{"compound": "SrGa3", "space_group": "R-3m", "method": "r2SCAN+D4", "density of states within about 0.2 eV of the Fermi level [states/eV per atom]": 0.295, "mean Fermi velocity [10⁵ m/s]": 8.037}
{"compound": "WPtCd", "space_group": "P4/nmm", "system": "biaxially strained by +1.5% in the (001) plane", "method": "SG4", "density of states within about 0.2 eV of the Fermi level [states/eV per atom]": 0.497, "energy relative to the unstrained cell [meV/atom]": 8.847, "mean in-plane stress, positive in tension [GPa]": 5.288}
{"compound": "Nb2S", "space_group": "P4/nmm", "system": "+1% strain applied along the [110] axis", "method": "SCAN+rVV10", "density of states within about 0.2 eV of the Fermi level [states/eV per atom]": 0.621, "energy relative to the unstrained cell [meV/atom]": 1.276, "uniaxial stress, positive in tension [GPa]": 2.663}
{"compound": "TaW3Mo4", "space_group": "Pmmm", "method": "PBEsol", "density of states within about 0.2 eV of the Fermi level [states/eV per atom]": 0.530, "shear modulus (Hill average) [GPa]": 135.1, "Young's modulus (Hill average) [GPa]": 350.4, "Poisson's ratio (Hill average)": 0.297, "longitudinal speed of sound in a polycrystal [km/s]": 5.633, "transverse speed of sound in a polycrystal [km/s]": 3.026}
{"compound": "TiRuAl4", "space_group": "Amm2", "method": "r2SCAN+rVV10", "density of states within about 0.2 eV of the Fermi level [states/eV per atom]": 0.420, "Drude plasma energy (mean over directions) [eV]": 4.107, "resistivity times mean free path, ρλ (mean over directions) [10⁻¹⁶ Ω m²]": 14.73}
{"compound": "NiSn", "space_group": "P63/mmc", "system": "in the AuSn lattice", "method": "LDA (VWN)", "density of states within about 0.2 eV of the Fermi level [states/eV per atom]": 0.830, "mean Fermi velocity [10⁵ m/s]": 4.946, "largest spin moment on one atom [μB]": 0.000}
{"compound": "SrTiSb", "space_group": "I4/mmm", "system": "biaxially strained by +0.5% in the (110) plane", "method": "LDA", "density of states within about 0.2 eV of the Fermi level [states/eV per atom]": 1.178}
{"compound": "SrAgSi3", "space_group": "I4mm", "method": "HSE06", "density of states within about 0.2 eV of the Fermi level [states/eV per atom]": 0.187}